Calculated properties

Crystal & Space group & Case & Method & Theoretical band gap [eV] \\
\hline
LuAgSn intermetallic & P63mc & (10-10) face, 8.0 Å film & DFT-HSE06 & 0.00 \\